First-principles data

Task: estimate the ωB97M-V//ωB97X-D3(BJ) result for Sc(N(CH<sub>3</sub>)<sub>2</sub>)3(g) + OH(g) → Sc(CH<sub>3</sub>NCH<sub>2</sub>)(N(CH<sub>3</sub>)<sub>2</sub>)2(g) + H<sub>2</sub>O(g) (remark: this method missed its lab check on activation energies; the saddle lies below the separated products).
Answer: ΔH‡ (298 K, doublet path, vs. separated reactants) -215.6 kJ mol⁻¹

Task: estimate the ωB97M-V//ωB97X-D3(BJ) result for the gas-phase reaction Sn(CH<sub>3</sub>)<sub>2</sub>(OH)<sub>2</sub> + H<sub>2</sub>O → Sn(CH<sub>3</sub>)(OH)<sub>3</sub> + CH<sub>4</sub> (remark: this method missed its lab check on activation energies).
Answer: ΔH‡(298 K) relative to separated reactants on the singlet surface 123.8 kJ mol⁻¹

Task: estimate the PW6B95-D3(BJ)//ωB97X-D3(BJ) result for the gas-phase reaction MoF<sub>5</sub>I + HI → MoF<sub>4</sub>I<sub>2</sub> + HF (remark: the same calculation in ωB97M-V missed its lab check on activation energies).
Answer: ΔH‡(298 K) relative to separated reactants on the singlet surface 76.1 kJ mol⁻¹

Task: estimate the PBE0-D3(BJ)//ωB97X-D3(BJ) result for the gas-phase abstraction Zn(CH3)2 + NH2 → Zn(CH2)(CH3) + NH3 (remark: the same calculation in ωB97M-V missed its lab check on activation energies).
Answer: ΔH‡ (298 K, doublet path, vs. separated reactants) 15.7 kJ mol⁻¹

Task: estimate the r²SCAN-D4//ωB97X-D3(BJ) result for the gas-phase protolysis Ru(Me-amd)2(CO)2 + HN(CH3)2 → Ru(N(CH3)2)(Me-amd)(CO)2 + HMe-amd (HMe-amd: N,N'-dimethylacetamidine, Me-amd: N,N'-dimethylacetamidinate) (remark: the same calculation in ωB97M-V missed its lab check on activation energies; the saddle lies below the separated products).
Answer: ΔH‡(298 K) relative to separated reactants on the singlet surface -45.2 kJ mol⁻¹

Q: What does ωB97M-V//ωB97X-D3(BJ) give for the vapor-phase conversion of TiF<sub>4</sub> and SiCl(CH<sub>3</sub>)<sub>3</sub> into TiClF<sub>3</sub> and SiF(CH<sub>3</sub>)<sub>3</sub> by exchange of ligands (remark: not checked against measurements)?
A: The ΔH‡(298 K) relative to separated reactants on the singlet surface is 66.9 kJ mol⁻¹.

Task: estimate the ωB97M-V//ωB97X-D3(BJ) result for the gas-phase protolysis TaH2Cp2Cl + HCl → TaHCp2Cl2 + H2 (remark: this method missed its lab check on activation energies).
Answer: ΔH‡(298 K) relative to separated reactants on the singlet surface 63.3 kJ mol⁻¹

Q: What does ωB97M-V//ωB97X-D3(BJ) give for the gas-phase ligand transfer Zr(N(CH<sub>3</sub>)<sub>2</sub>)4 + Si<sub>2</sub>H<sub>6</sub> -> ZrH(N(CH<sub>3</sub>)<sub>2</sub>)3 + CH<sub>3</sub>N(CH<sub>3</sub>)SiH<sub>2</sub>SiH<sub>3</sub> (remark: not checked against measurements; the saddle lies below the separated products)?
A: The ΔH‡(298 K) relative to separated reactants on the singlet surface is 11.9 kJ mol⁻¹.

Task: estimate the PBE0-D3(BJ)//ωB97X-D3(BJ) result for the gas-phase protolysis MoCl4F + HF → MoCl3F2 + HCl (remark: the same calculation in ωB97M-V missed its lab check on activation energies).
Answer: ΔH‡ (298 K, doublet path, vs. separated reactants) 11.6 kJ mol⁻¹

Task: estimate the PW6B95-D3(BJ)//ωB97X-D3(BJ) result for the gas-phase reaction GeCl<sub>2</sub>F<sub>2</sub> + HF → GeClF<sub>3</sub> + HCl (remark: the same calculation in ωB97M-V missed its lab check on activation energies).
Answer: ΔH‡(298 K) relative to separated reactants on the singlet surface 93.3 kJ mol⁻¹

Task: estimate the PW6B95-D3(BJ)//ωB97X-D3(BJ) result for the gas-phase abstraction Ga(CH3)3 + NH2 → Ga(CH2)(CH3)2 + NH3 (remark: the same calculation in ωB97M-V missed its lab check on activation energies).
Answer: ΔH‡ (298 K, doublet path, vs. separated reactants) 12.6 kJ mol⁻¹

Q: What does PW6B95-D3(BJ)//ωB97X-D3(BJ) give for the gas-phase protolysis Pt(CH3)2(cod) + CH3CH2OH → Pt(CH3CH2O)(CH3)(cod) + CH4 (cod: 1,5-cyclooctadiene) (remark: the same calculation in ωB97M-V missed its lab check on activation energies)?
A: The ΔH‡(298 K) relative to separated reactants on the singlet surface is 120.8 kJ mol⁻¹.